{"compound": "a-InGaZnO4 at a low density of 4.75 g/cm³", "system": "In atom (with a share of the trapped electrons; neighbours O at 2.14, 2.18, 2.19 and 2.19 Å; nearest metal Ga at 2.64 Å; 2.55 Å from the defect) at an O vacancy holding one H (charge -1; as H on metal; the missing O was bonded to 1 In, 1 Ga and 2 Zn; nearest metals Zn at 1.7 Å, Ga at 2.0 Å, Zn at 2.3 Å, In at 2.5 Å and Zn at 3.2 Å)", "method": "HSE06 on r2SCAN geometries", "remark": "such values missed their lab check, which had only other elements; a learned potential made the glass; it may ionize in a larger cell; metals trap two of the electrons, and in HSE06 such forms are almost never as stable as charge +1", "¹¹⁵In C_Q [MHz]": -258, "asymmetry parameter of the nuclear quadrupole interaction": 0.49}